Calculated properties

Pd₂AuSn (P4/mmm) / DFT-r2SCAN / enthalpy of formation: -0.33 eV atom⁻¹
ScZn₄As₂ (P4₂/mnm) / DFT-PBEsol / calculated band gap: 0.00 eV